## orthorhombic Cs2PdSeS [Imm2, no. 44]
r2SCAN+rVV10 results
electrons per atom (filled shells, Cs 5p): 5.9
band centre from the valence band top (filled shells, Cs 5p): -8.93 eV
electrons per atom (filled shells, Pd 4d): 9.0
band centre from the valence band top (filled shells, Pd 4d): -2.42 eV
electrons per atom (filled shells, Se 4p): 4.9
band centre from the valence band top (filled shells, Se 4p): -2.24 eV

## tetragonal Sr2Pb2SmCu3O8 [P4/mmm, no. 123]
DFT-r2SCAN results
density: 7.60 g/cm³

## monoclinic La6Au2NS [P21/c, no. 14]
r2SCAN+rVV10 results
theoretical band gap with spin-orbit coupling: 0.00 eV

## triclinic CsHPO3F [P-1, no. 2]
DFT-r2SCAN results
elastic constant (C45): 0.7 GPa
elastic constant (C46): 1.2 GPa
elastic constant (C56): 0.1 GPa

## trigonal KLaCdBr6 [P-31c, no. 163]
r2SCAN+rVV10 results
field gradient Vzz (K): 0.021 ×10²¹ V/m²
field gradient's asymmetry (K): 0.00
quadrupole coupling size (K): 0.030 MHz
highest NQR line (K): 0.015 MHz
field gradient Vzz (La): 1.98 ×10²¹ V/m²
field gradient's asymmetry (La): 0.00

## tetragonal MnAu3 [P4/mmm, no. 123]
DFT-r2SCAN results
mean interband ε2 from 800 to 2500 nm: 37

## trigonal Rb3LiPu2O9 [P-3m1, no. 164]
r2SCAN+U results
sizes of spin moments (with spin-orbit coupling, Pu): 1.21 μB

## rhombohedral LaPd4In2Sn [R-3m, no. 166]
DFT-r2SCAN results
width of hyperbolic range: 0.00 eV
mean interband ε2 from 800 to 2500 nm: 32

## triclinic C15H19CoO [P-1, no. 2]
r2SCAN+rVV10 shifted to the HSE06 gap results
onset of direct absorption at 1 per μm: 3.88 eV
theoretical onset above band gap: 0.02 eV
onset of direct absorption at 10 per μm: 3.90 eV
direct absorption at 589 nm: 0.00 per μm
efficiency of an ideal solar cell 0.5 μm thick by direct absorption: 0.1 %

## C20H22CuN4O8 [P-1]
r2SCAN+rVV10 shifted to the HSE06 gap results
refractive index at 589 nm (at 3° from b): 1.54
refractive index at 589 nm (at 24° from a): 1.84
refractive index at 589 nm (at 27° from c): 2.07

## hexagonal RaLuSi4N7 [P63mc, no. 186]
DFT-r2SCAN results
electron mass (in the ab plane): 0.39 m_e
electron mass (along c): 0.68 m_e

## ZrAgSn [Pnma]
DFT-r2SCAN results
states at the Fermi level per eV per atom of its element (Zr 4d): 0.90
states at the Fermi level per eV per atom of its element (Ag 4d): 0.045
states at the Fermi level per eV per atom of its element (Sn 5s): 0.009
states at the Fermi level per eV per atom of its element (Sn 5p): 0.087

## hexagonal SrAu2Sn [P63/mmc, no. 194]
DFT-r2SCAN results
absorption of a small sphere in water (400 to 700 nm): 25 μm²/μm³
absorption of a small sphere in water (700 to 1350 nm): 3.6 μm²/μm³

## rhombohedral Mg2BiN [R-3m, no. 166]
DFT-r2SCAN results
elastic constant (C11): 203 GPa
elastic constant (C12): 59.5 GPa
elastic constant (C13): 11.4 GPa
elastic constant (C33): 138 GPa
elastic constant (C44): 14.0 GPa
elastic constant (C14): -7.4 GPa

## orthorhombic Ba2MnNpS5 [Cmc21, no. 36]
r2SCAN+rVV10 results
hole mass (along c): 2.9 m_e
hole mass (along b): 4.4 m_e
hole mass (along a): 40 m_e

## BaCu2As2 [I4/mmm]
DFT-r2SCAN results
width of hyperbolic range: 0.29 eV
mean interband ε2 from 800 to 2500 nm: 21

## rhombohedral Sr3(BO3)2 [R-3c, no. 167]
r2SCAN shifted to the HSE06 gap results
onset of direct absorption at 1 per μm: 6.98 eV
theoretical onset above band gap: 0.69 eV
onset of direct absorption at 10 per μm: 7.61 eV
direct absorption at 589 nm: 0.00 per μm
efficiency of an ideal solar cell 0.5 μm thick by direct absorption: 0.0 %

## tetragonal TbMgSn [I4/mmm, no. 139]
DFT-r2SCAN results
states at the Fermi level per eV per atom of its element (Tb 5d): 0.63
states at the Fermi level per eV per atom of its element (Sn 5s): 0.011
states at the Fermi level per eV per atom of its element (Sn 5p): 0.23

## tetragonal Ca2Pt3GaAl4 [P-4m2, no. 115]
DFT-r2SCAN results
mean Bader basin volume (Ca): 13.6 Å³
mean Bader basin volume (Pt): 35.1 Å³
mean Bader basin volume (Ga): 22.4 Å³
mean Bader basin volume (Al): 8.3 Å³

## triclinic C16H22Fe3N2O20P4 [P-1, no. 2]
r2SCAN+rVV10 results
field gradient Vzz (N): 1.84 ×10²¹ V/m²
field gradient's asymmetry (N): 0.32
quadrupole coupling size (N): 0.908 MHz
highest NQR line (N): 0.753 MHz

## triclinic C24H24Cu2N6O12 [P-1, no. 2]
r2SCAN+rVV10 results
hole mass (along [1−10]): 12 m_e

## tetragonal VMoIr2 [P4/mmm, no. 123]
DFT-r2SCAN results
colour CIELAB (L*): 83
colour CIELAB (a*): -2
colour CIELAB (b*): 0.00
colour CIELAB (C*): 2

## orthorhombic Ca3Cu2Zn3 [Cmcm, no. 63]
DFT-r2SCAN results
unscreened plasma energy of free electrons: 3.76 eV
least unscreened plasma energy over polarisations: 2.48 eV
lowest plasmon: 11.30 eV
plasmonic quality −ε1/ε2 at 633 nm: 0.90
sunlight absorbed by an opaque piece: 27 %
daylight through a 10 nm film: 34 %

## hexagonal Ca6AuSb2 [P-62m, no. 189]
r2SCAN+rVV10 results
remark: metallic, and in good metals electrons carry most of the heat
bulk over shear modulus: 1.53
longitudinal sound speed: 4.29 km/s
transverse sound speed: 2.53 km/s
mean sound speed: 2.80 km/s
Debye temperature: 269 K
minimum lattice thermal conductivity: 0.54 W/(m K)